Simulation summary

- LaYbTiN3 (C2/c): r2SCAN meta-GGA total magnetic moment per atom 0.0 μB/atom
- NiAs2O6 (P-31m): HSE06 hybrid DFT ΔE_f -1.3 eV per atom
- K4Hf3Ti9N16 (P4mm): r2SCAN meta-GGA volume 13 Å^3/atom
- Ta5Mo10ZnGe5C12 (P31m): r2SCAN meta-GGA ΔE_f -0.2 eV per atom
- Li8Sr8Mg2Ga8Al13SiN31 (P1): r2SCAN meta-GGA ΔE_f -1.1 eV per atom
- TiHgInB (P-3m1): r2SCAN meta-GGA crystallographic density D_x 8.81 g cm⁻³, energy relative to the most stable decomposition products 88 meV per atom, atomisation energy per atom 3.85 eV per atom, DOS at E_F 0.17 per eV per atom
- Ca2PI (R-3m): HSE06 hybrid DFT theoretical band gap 2.5 eV
- Cu5O4Cl (P21/m): r2SCAN+U+rVV10 bulk modulus 103 GPa
- C16H17O2N (P21), (100) surface: r2SCAN+D4 surface energy γ 0.1 J m-2
- Fe2Ga3 (P-3m1), (11-20) facet: r2SCAN meta-GGA surface energy γ 1.4 J m-2
- Co4SiP3 (Pm), (011) facet: RPBE RPBE-calculated hydrogen adsorption energy ΔE_H* -0.44 eV
- ordered In0.25Al0.75Sb (I-42m): r2SCAN meta-GGA theoretical band gap 1.3 eV
- BaLaAlSnO6 (F-43m), (211) facet: r2SCAN meta-GGA surface energy γ 1.3 J m-2
- LaMg2TaO6 (P42/n): r2SCAN meta-GGA volume 12 Å^3/atom
- TaFeCo2 (P4/mmm): r2SCAN meta-GGA ΔE_f -0.2 eV per atom
- Nb5WPb2 (P4mm): r2SCAN meta-GGA ΔE_f 0.1 eV per atom
- Mn4MoN5 (R3m): r2SCAN meta-GGA volume 10 Å^3/atom
- KNaCa2Gd4Al2Ti2O16 (Cmm2): r2SCAN meta-GGA volume 12 Å^3/atom
- LiFe2Ir4Ga (P4/mmm), neutral Fe-site vacancy, Fe-rich: r2SCAN meta-GGA ΔE_f 2.7 eV
- TiIrSi (F-43m), (331) surface: r2SCAN meta-GGA surface energy γ 1.8 J m-2
- Si2As2H7 (P21/c): a fit to the RPA's screening (on r2SCAN's bands) screening parameter μ 1.12 Å⁻¹
- Ba2MnO3 (C2/c), (10-1) facet: r2SCAN+U VBM depth below vacuum 2.7 eV
- KBaBiZrO6 (F-43m): GGA-PBEsol volume 15 Å^3/atom
- Pd3PtAs8 (P21/c): r2SCAN+rVV10 ΔE_f -0.4 eV per atom